DFT results

formula	system	theory	remark	result
aqueous cleavage of the Si-N bond of Si(OPO(OH)2)(OH)2-NHSiH3 (a cluster model of nitride in phosphoric acid) by HO2⁻ (keeping its O-O bond)	plus 3 explicit H2O, etchant conc. 1 M, proceeding associatively	ωB97M-V/C-PCM//B3LYP-D4	this method missed its lab check; ωB97M-V's Si-N barriers are far below those from measured etch rates	largest free energy barrier at 25 °C measured from the reactants or any preceding minimum 69.5 kJ/mol; lg(k/s⁻¹) per bond from Eyring theory at 25 °C and c(etchant) = 1 mol/L 0.6
Si-O bond breaking by aqueous F⁻ etchant in the SiF₃-OTi(OH)₃ cluster model of Ti silicate	plus 3 explicit H2O, etchant conc. 1 M, proceeding associatively	PBE0-D3(BJ)/SMD//B3LYP-D4	this method missed its lab check; the metal has fewer neighbors than in many solids, so may react far more easily than its film; the metal may hold too few waters; forms with a further bridge, which can be much lower, were left out	largest free energy barrier at 25 °C measured from the reactants or any preceding minimum 65.9 kJ/mol; lg(k/s⁻¹) per bond from Eyring theory at 25 °C and c(etchant) = 1 mol/L 1.3
In-O bond breaking in In(OH)₂(H₂O)-OZn(OH)(H₂O)₂ by aqueous H₃PO₄, as a cluster model of an oxide of In, Ga, Zn or Sn (IGZO, ITO and the like)	explicit solvation by 3 further H2O, 1 mol dm⁻³ etchant, mechanism in which the metal first coordinates the new ligand	LC-ωPBE-D3(BJ)/SMD//B3LYP-D4	this method missed its lab check; the metal has fewer neighbors than in many solids, so may react far more easily than its film; the metal may hold too few waters; ωB97M-V's barriers on metals are below measured ones; forms with a further bridge, which can be much lower, were left out	largest free energy barrier at 25 °C measured from the reactants or any preceding on- or off-pathway minimum 31.6 kJ/mol; lg(k/s⁻¹) per bond from Eyring theory at 25 °C and c(etchant) = 1 mol/L 7.3
reaction of the HF₂⁻ anion with ScCl₂(H₂O)–OSc(OH)₂(H₂O) (model compound for Sc₂O₃) that cleaves the Sc–O linkage in water	1 M etchant, 3 extra explicit solvent waters, competing path to the lowest found, bond from metal to incoming group forms first	ωB97M-V/SMD//B3LYP-D4	this method missed its lab check; the metal has fewer neighbors than in many solids, so may react far more easily than its film; the metal may hold too few waters; ωB97M-V's barriers on metals are below measured ones; forms with a further bridge, which can be much lower, were left out	largest free energy barrier at 25 °C measured from the reactants or any preceding minimum 56.1 kJ/mol
aqueous Si–N bond breaking in Si(OH)F₂–NHSiH₃ (model cluster for silicon nitride) by the HO₂⁻ ion without breaking its O–O bond	plus 3 explicit H2O, etchant conc. 1 M, proceeding associatively	LC-ωPBE-D3(BJ)/SMD//B3LYP-D4	this method missed its lab check; a deeper minimum may come first, from which it would be higher; ωB97M-V's Si-N barriers are far below those from measured etch rates	largest free energy barrier at 25 °C measured from the reactants or any preceding minimum 45.3 kJ/mol; lg(k/s⁻¹) per bond from Eyring theory at 25 °C and c(etchant) = 1 mol/L 4.9
Si-Si scission of SiH(NH₂)₂-SiH₃ by HF, aqueous phase, Si-rich SiN_x cluster model	plus 3 explicit H2O, etchant conc. 1 M, proceeding associatively	ωB97M-V/C-PCM//B3LYP-D4	this method missed its lab check; probably overstates the barrier, as another protonated group would leave first	largest free energy barrier at 25 °C measured from the reactants or any preceding minimum 55.9 kJ/mol; lg(k/s⁻¹) per bond from Eyring theory at 25 °C and c(etchant) = 1 mol/L 3.0
Ge(OH)₃-OSiH₃ + H₃O⁺ acid hydrolysis reaction (aqueous, Ge-O cleavage, SiGe oxide cluster model)	2 additional explicit H₂O, etchant at 1 mol L⁻¹, alternative pathway (associative) rather than the lowest found	r2SCAN-D4/SMD//B3LYP-D4	this method missed its lab check; probably too high, as the hydronium must stay beside the bond	largest free energy barrier at 25 °C measured from the reactants or any preceding minimum 57.1 kJ/mol
the aqueous cleavage of the Si-Ge bond of Si(GeH3)(SiH3)(OH)-GeH3 (a cluster model of SiGe) by water	3 further explicit waters, in pure water, direct path with no adduct	ωB97M-V/SMD//B3LYP-D4	this method missed its lab check; ωB97M-V's barriers for Ge and SiGe are far above those from measured etch rates	largest free energy barrier at 25 °C measured from the reactants or any preceding minimum 89.9 kJ/mol; log10 of the pseudo-first-order Eyring rate constant per bond in s⁻¹ at 25 °C in pure water -3.0